First-principles data

An N atom (bonded to 4 Ga at 1.89 to 2.04 Å; 1.9 Å from the defect's centre; 1.5 Å into the GaN from the interface at the Ga face (0001) of GaN) at a Ga dangling bond (backed by three N) (charge +1; 1.2 Å into the GaN from the interface at the Ga face (0001) of GaN) in a stack of Al2SiO5/GaN(0001) interface was studied in HSE (remark: one small model of the interface), where its IAO-derived net atomic charge q(N) in the ground state equals -0.85 e.
An N atom (bonded to 2 Si at 1.73 to 1.74 Å and 1 Ga at 1.88 Å; 0.0 Å from the defect's centre; 1.1 Å into the amorphous Si3N4 from the interface at the Ga face (0001) of GaN) at an N dangling bond (backed by two Si and one Ga) (charge -1; 1.1 Å into the amorphous Si3N4 from the interface at the Ga face (0001) of GaN) in a stack of GaN/Si3N4 heterostructure formed on the polar surfaces of GaN was studied in HSE (remark: one small model of the interface), where its IAO-derived net atomic charge q(N) in the ground state equals -1.08 e.